DFT results

4H-SiC [P6$_{3}$mc], complex of a vacant C site and H in an interstitial position, ground-state structure at each charge state q / HSE06 hybrid DFT (remark: not checked against measurements) / shift of the defect formation energy on -1.5% hydrostatic volume change, q = +3, Fermi level pinned at the valence band maximum 71 meV / shift of the defect formation energy on +1.5% hydrostatic volume change, q = +3, Fermi level pinned at the valence band maximum -77 meV / change in defect formation energy at -2% biaxial strain in the (001) plane for charge state +3, with the Fermi level at the VBM 320 meV / change in defect formation energy at +2% biaxial strain in the (001) plane for charge state +3, with the Fermi level at the VBM 73 meV / ΔE$_{form}$ (-1% strain, uniaxial stress ∥ [100], q = +3, E$_{F}$ at VBM, most stable orientation) 208 meV / ΔE$_{form}$ (+1% strain, uniaxial stress ∥ [100], q = +3, E$_{F}$ at VBM, most stable orientation) 62 meV
AlN, complex of substitutional Ga on the Al site and a vacant N site, ground-state structure at each charge state q / HSE06 hybrid DFT (remark: not checked against measurements) / formation energy change ΔE$_{form}$ of the defect in charge state 0 for a -1.5% hydrostatic change in cell volume 14 meV / formation energy change ΔE$_{form}$ of the defect in charge state 0 for a +1.5% hydrostatic change in cell volume -24 meV / change in defect formation energy at -2% biaxial strain in the (001) plane for charge state 0 -94 meV / change in defect formation energy at +2% biaxial strain in the (001) plane for charge state 0 -109 meV / change in defect formation energy at -1% strain under uniaxial stress along [100] for charge state 0, most favorable orientation -34 meV / change in defect formation energy at +1% strain under uniaxial stress along [100] for charge state 0, most favorable orientation -44 meV
diamond cubic Si [Fd-3m], vanadium (V, which isn't a vacancy) on Si's site, in its lowest form at each charge / HSE06 hybrid DFT (remark: the spin is unsure) / formation energy change ΔE$_{form}$ of the defect in charge state 0 for a -1.5% hydrostatic change in cell volume 55 meV / formation energy change ΔE$_{form}$ of the defect in charge state 0 for a +1.5% hydrostatic change in cell volume -56 meV / ΔE$_{f}$ at -2% biaxial strain in the (001) plane, lowest-energy defect orientation, q = 0 -19 meV / ΔE$_{f}$ at +2% biaxial strain in the (001) plane, lowest-energy defect orientation, q = 0 -151 meV / change in defect formation energy at -1% strain under uniaxial stress along [110] for charge state 0, most favorable orientation -2 meV / change in defect formation energy at +1% strain under uniaxial stress along [110] for charge state 0, most favorable orientation -34 meV
beta-Si$_{3}$N$_{4}$, complex of substitutional C on the Si site and O in an interstitial position, ground-state structure at each charge state q / HSE06 hybrid DFT (remark: not checked against measurements) / shift of the defect formation energy on -1.5% hydrostatic volume change, q = -2, Fermi level pinned at the valence band maximum 68 meV / shift of the defect formation energy on +1.5% hydrostatic volume change, q = -2, Fermi level pinned at the valence band maximum -87 meV / change in defect formation energy at -2% biaxial strain in the (001) plane for charge state -2, with the Fermi level at the VBM 179 meV / change in defect formation energy at +2% biaxial strain in the (001) plane for charge state -2, with the Fermi level at the VBM -320 meV / ΔE$_{form}$ (-1% strain, uniaxial stress ∥ [100], q = -2, E$_{F}$ at VBM, most stable orientation) -2 meV / ΔE$_{form}$ (+1% strain, uniaxial stress ∥ [100], q = -2, E$_{F}$ at VBM, most stable orientation) -102 meV
monoclinic HfO2 [P21/c], Ti on Hf's site next to interstitial F, in its lowest form at each charge / HSE06 hybrid DFT (remark: not checked against measurements) / shift of the defect formation energy on -1.5% hydrostatic volume change, q = -1, Fermi level pinned at the valence band maximum -37 meV / shift of the defect formation energy on +1.5% hydrostatic volume change, q = -1, Fermi level pinned at the valence band maximum 55 meV / change in defect formation energy at -2% biaxial strain in the (001) plane for charge state -1, with the Fermi level at the VBM -144 meV / change in defect formation energy at +2% biaxial strain in the (001) plane for charge state -1, with the Fermi level at the VBM 96 meV / formation energy change ΔE$_{form}$ at the VBM for defect charge -1 (uniaxial stress ∥ [100], -1% strain) -38 meV / formation energy change ΔE$_{form}$ at the VBM for defect charge -1 (uniaxial stress ∥ [100], +1% strain) 37 meV
alpha-quartz SiO2 [P3221], P on Si's site, in its lowest form at each charge / HSE06 hybrid DFT (remark: not checked against measurements) / shift of the defect formation energy on -1.5% hydrostatic volume change, q = +1, Fermi level pinned at the valence band maximum -40 meV / shift of the defect formation energy on +1.5% hydrostatic volume change, q = +1, Fermi level pinned at the valence band maximum 44 meV / change in defect formation energy at -2% biaxial strain in the (001) plane for charge state +1, with the Fermi level at the VBM -105 meV / change in defect formation energy at +2% biaxial strain in the (001) plane for charge state +1, with the Fermi level at the VBM 128 meV / ΔE$_{form}$ (-1% strain, uniaxial stress ∥ [100], q = +1, E$_{F}$ at VBM, most stable orientation) -31 meV / ΔE$_{form}$ (+1% strain, uniaxial stress ∥ [100], q = +1, E$_{F}$ at VBM, most stable orientation) 26 meV
InGaZnO4 [P2/m], N on O's site next to a vacancy of In, with its cations ordered, in its lowest form at each charge / HSE06 hybrid DFT (remark: the supercell may bias an open shell's anisotropy; not checked against measurements) / shift of the defect formation energy on -1.5% hydrostatic volume change, q = +1, Fermi level pinned at the valence band maximum 105 meV / change in defect formation energy at +2% biaxial strain in the (001) plane for charge state +1, with the Fermi level at the VBM 122 meV / formation energy change ΔE$_{form}$ at the VBM for defect charge +1 (uniaxial stress ∥ [100], +1% strain) -36 meV